Calculated properties

the reaction COOH* → CO2* + H* on Mo(110) precovered with 10.7 O per nm², 1.12 nm² cell by harmonic transition-state theory on r2SCAN+rVV10//rev-vdW-DF2 (remark: the same calculation in rev-vdW-DF2 missed its lab check on clean surfaces' barriers; the layer has a lower arrangement that the search missed; the barrier may be far too high, as the path may not begin at the reactant's lowest pose; the layer rearranges into a higher form than its reference, and a lower one may exist) => base-10 logarithm of the forward reaction rate constant in s⁻¹ at 200 °C -4.7, base-10 logarithm of the forward reaction rate constant in s⁻¹ at 300 °C -1.6, base-10 logarithm of the forward reaction rate constant in s⁻¹ at 400 °C 0.5
CH<sub>3</sub>C(CH<sub>2</sub>)C(CH<sub>3</sub>)CHO + O → CH<sub>3</sub>C(CH)C(CH<sub>3</sub>)CHO + OH reaction with all species adsorbed on Ru(10-15) by harmonic transition-state theory on RPBE//rev-vdW-DF2 => lg(k<sub>f</sub>/s⁻¹) at 200 °C, site-normalised, unit coverages -6.6, lg(k<sub>f</sub>/s⁻¹) at 300 °C, site-normalised, unit coverages -3.1, lg(k<sub>f</sub>/s⁻¹) at 400 °C, site-normalised, unit coverages -0.6, log10 of the site-normalized backward rate constant in s⁻¹ at unit coverages, 300 °C 5.9
surface step Ir(CH<sub>2</sub>CHCH<sub>2</sub>)* + H* → Ir* + CH<sub>3</sub>CHCH<sub>2</sub>* on the Ir(111) surface by harmonic transition-state theory on optB88-vdW//rev-vdW-DF2 (remark: the same calculation in rev-vdW-DF2 missed its lab check on barriers; the saddle is only one stage's, and another may be higher; DFT didn't follow the whole path) => lg(k<sub>f</sub>/s⁻¹) at 200 °C, site-normalised, unit coverages -5.1, lg(k<sub>f</sub>/s⁻¹) at 300 °C, site-normalised, unit coverages -2.2, lg(k<sub>f</sub>/s⁻¹) at 400 °C, site-normalised, unit coverages -0.1, log10 of the site-normalized backward rate constant in s⁻¹ at unit coverages, 300 °C 6.8
RhO(acac)* → Rh(acac)* + O* on the Rh(211) surface, acac: acetylacetonate by harmonic transition-state theory on rev-vdW-DF2 (remark: this method missed its lab check on barriers) => base-10 logarithm of the forward reaction rate constant in s⁻¹ at 200 °C 7.8, base-10 logarithm of the forward reaction rate constant in s⁻¹ at 300 °C 8.7, base-10 logarithm of the forward reaction rate constant in s⁻¹ at 400 °C 9.3, log10 of the site-normalized backward rate constant in s⁻¹ at unit coverages, 300 °C 8.8